DFT results

Formula; Symmetry; Case; Method; Result
Sn2Ru; I4/mcm; point defect Fe(Ru), 1 in 8; DFT (PBEsol); "cell length a 6.409 angstrom; c-axis lattice parameter 5.604 angstrom; avg. dopant–NN distance (10 neighbors) 2.775 angstrom; ΔV/V (per-atom volumes) -0.264 %"
MgIn2P2; P63/mmc; -; DFT (r2SCAN); "cell length a 3.936 angstrom; c-axis lattice parameter 17.01 angstrom"